1. LuCoC2 in Amm2: PET-OMat-S (machine-learned potential) atomic volume 11.4 Å³/atom
2. orthorhombic Al₃Ru in #63: PET-MAD-S 1.6 (machine-learned potential) atomic volume 15.0 Å³/atom
3. tetragonal AlAs₄NSb₄ in #82: rev-vdW-DF2 atomic volume 25.4 Å³/atom
4. orthorhombic Ca₄OS₃ in #31: PBE0 atomic volume 25.2 Å³/atom
5. tetragonal Cu₃GeY in #99: r²SCAN+SOC atomic volume 16.3 Å³/atom
6. cubic Cd₅Y in #216: PBEsol atomic volume 22.4 Å³/atom
7. orthorhombic BCuTi in #63: r²SCAN atomic volume 10.8 Å³/atom
8. tetragonal LiPt₅ in #123: PET-OMat-S (machine-learned potential) atomic volume 15.1 Å³/atom
9. triclinic BeGa₂SeTe₃ in #1: B3LYP+SOC atomic volume 28.9 Å³/atom
10. monoclinic AlIn₃P₃Sb in #6: HSE06 atomic volume 26.3 Å³/atom
11. Al2BAs2Sb in Imm2: PBEsol atomic volume 21.2 Å³/atom
12. cubic CuMo₆Pt in #200: EAM (force field) atomic volume 15.7 Å³/atom
13. Sc2InAlN4 in C2/m: PET-MAD-S 1.6 (machine-learned potential) atomic volume 10.9 Å³/atom
14. tetragonal FeHfRh₂ in #123: r²SCAN (remark: not the ground state) atomic volume 15.1 Å³/atom
15. orthorhombic InMgZr₂ in #47: HSE06 atomic volume 21.8 Å³/atom
16. cubic GaGeIr in #216: LDA atomic volume 16.7 Å³/atom
17. HfZrAu2 in P4mm: r²SCAN+SOC atomic volume 19.5 Å³/atom
18. orthorhombic FeO₃Sc in #38: r²SCAN (remark: not the ground state) atomic volume 12.9 Å³/atom
19. orthorhombic ScSi₂Y in #38: PBEsol atomic volume 19.4 Å³/atom
20. orthorhombic AlTa₄W₃ in #47: r²SCAN atomic volume 16.8 Å³/atom
21. monoclinic Au₄BaLa₂Sn₄Sr in #12: WC atomic volume 27.2 Å³/atom
22. V2Sn in I4/mmm: AM05 atomic volume 15.3 Å³/atom
23. tetragonal MgScY₂ in #99: r²SCAN atomic volume 28.5 Å³/atom
24. tetragonal F₅FrGe₂ in #139: r²SCAN atomic volume 17.2 Å³/atom